Simulation summary

FeRuAl₆ (Pmn2₁) by r²SCAN => formation energy -0.37 eV per atom
Co₂Ga₂Sn (P3̄m1) by PBEsol+DMFT => largest lasting moment of a d shell in the paramagnet 0.177 μB, largest instantaneous moment of a d shell 1.363 μB, mass enhancement of the quasiparticles 1.387
Mg₂SiO₄ (Cmc2₁) by HSE12 => calculated widest gap near the Fermi level 7.465 eV, calculated gap between filled and empty levels 7.465 eV [experiment: Mg2SiO4 (forsterite, Pnma): band gap 8.8 eV]
ZrSn4S7Se3 (P3m1), P substituting for Se (site 1 of 3), 1 in 9 by r²SCAN (remark: doubtful: the moment doesn't fit the electron count, so bands are partly filled on this k-mesh) => net spin moment of the cell 0.743 μB, largest spin moment on one atom 0.216 μB
Y₂Pt₃CuGe₄ (P4̄m2), neutral Y-on-Pt antisite defect (YPt) (5-fold site), 30-atom simulation cell by BEEF-vdW => density of states within about 0.4 eV of the Fermi level 0.406 states/eV per atom
MgZn₄Se₄Te (Imm2), (010) slab, 8.2-Å-thick slab by LDA => electron affinity 3.82 eV
NbRu₃Ge₂ (P4/mmm), (110) slab, 6.3-Å-thick slab by GGA-PBEsol => work function 4.59 eV
Ni₃ZnSi₂ (P6/mmm), neutral Zn vacancy (VZn), 36-atom simulation cell by r²SCAN => mean outward shift of the defect site's first shell of neighbours 0.004 Å, largest shift of a host atom 0.067 Å
Zr₆Al₂P (P6̄2m) by GGA-PBEsol => density of states within about 0.2 eV of the Fermi level 1.043 states/eV per atom, shear modulus (Hill average) 57.69 GPa, Young's modulus (Hill average) 149.1 GPa, elastic constant C11 199.7 GPa, elastic constant C12 75.03 GPa, elastic constant C13 88.52 GPa
LiSr₄Ta₂NbO₁₂ (I4/mmm) by HSE => calculated band gap 4.11 eV
Sc6MnGa5 (Immm), (001) surface, 20.8 Å film by HSE (remark: doubtful: it includes the strain energy of another functional's geometry) => surface energy 1.31 J/m²
Cs₆OTe₂ (Fm3̄m), substitutional As impurity at the Te site (AsTe), 12.5% As substitution by BEEF-vdW (remark: doubtful: differences from other cells or methods may come from unequal k-meshes, smearings or other settings) => largest spin moment on one atom 0.319 μB
VGa2O4 (Imma), Nb substituting for V, 1 in 4 by HSE => density of states within about 0.4 eV of the Fermi level 0.045 states/eV per atom, spin polarisation near the Fermi level -60.52 %, net spin moment of the cell 0.276 μB, largest spin moment on one atom 2.332 μB
HgGaSbTe (R3m), Se substituting for Te, 6.25% Se by HSE => calculated widest gap near the Fermi level 0.310 eV, calculated gap between filled and empty levels 0.310 eV
zircon-type YVO₄, substitutional Pt impurity at the Y site (Pt_Y), 1 of 6 replaced by mBEEF => calculated gap between filled and empty levels 0.799 eV
MoIr4Cu3Al4 (C2), neutral Ir vacancy (next to 5 Al, 4 Cu, 2 Ir and 1 Mo), 36-atom cell, from the pure elements by PET-MAD-S 1.6 (machine-learned potential) => formation energy 2.65 eV
NiAl₂ (I4/mmm), substitutional In impurity at the Al site (InAl) (10-fold site), 1 of 20 replaced by GGA-PBEsol => substitution energy 0.66 eV
Ga4NPAs2 (I-42m) by HSE => calculated smallest direct gap 1.007 eV
GaAl3Sb4 (Cc), neutral Sb vacancy (site 4 of 4), 32-atom cell, from the pure elements by vdW-DF-cx (remark: doubtful: it includes the strain energy of another functional's geometry) => formation energy 3.10 eV
InSn3Se4 (P4/mmm) by GGA-PBEsol => density of states within about 0.4 eV of the Fermi level 0.230 states/eV per atom
In₅GaP₄As₂ (P3m1), neutral As-on-In antisite defect (AsIn) (site 5 of 5), 36-atom simulation cell by HSE => calculated widest gap near the Fermi level 0.355 eV, calculated gap between filled and empty levels 0.355 eV, net spin moment of the cell 0.000 μB, largest spin moment on one atom 0.000 μB
MgGa₅ (R32), neutral Ga-on-Mg antisite defect (GaMg), 24-atom host supercell, Ga-rich regime by HSE (remark: doubtful: it includes the strain energy of another functional's geometry) => formation energy 0.50 eV
GdNi2 (Fd-3m), Y substituting for Gd, 1 in 8 by GGA-PBEsol => lattice constant a 7.076 Å, mean distance from the doped site to its 16 nearest neighbours 2.964 Å, change in volume per atom -0.036 %
TiHf₂NbC₄ (R3m) by r2SCAN+SOC => density of states within about 0.4 eV of the Fermi level 0.215 states/eV per atom
MgC₂ (P4₂/mnm) by HSE => calculated widest gap near the Fermi level 3.792 eV, calculated gap between filled and empty levels 3.792 eV
Sc₈Se₃S₄ (C2/m) by LDA => density of states within about 0.4 eV of the Fermi level 0.550 states/eV per atom
Ca₃Pd₂Ag (P4/mmm), neutral Pd vacancy (VPd), 24-atom cell, μi = μi(pure element) by r²SCAN => formation energy 1.33 eV
LaYS₃ (P2₁/m), (100) slab, 15.6-Å-thick slab by r2SCAN+SOC (remark: doubtful: it includes the strain energy of another functional's geometry) => surface energy 0.58 J/m²
C₃Sn₃Si₂ (Cm) by r²SCAN => mean distance from C to its 4 nearest neighbours 2.164 Å
GdCoSi3 (I4mm) by r²SCAN => density of states within about 0.4 eV of the Fermi level 0.306 states/eV per atom, spin polarisation near the Fermi level 1.36 %, largest spin moment on one atom 7.048 μB
K₄Ta₃BiO₁₂ (Im3̄m), neutral Ta vacancy (VTa), 40-atom simulation cell by GGA-PBEsol (remark: doubtful: the moment doesn't fit the electron count, so bands are partly filled on this k-mesh) => net spin moment of the cell 4.777 μB, largest spin moment on one atom 0.578 μB
K₂Na₂OBr₂ (I4/mmm) by WC (remark: doubtful) => hole mass (harmonic mean over directions) 1.473 m_e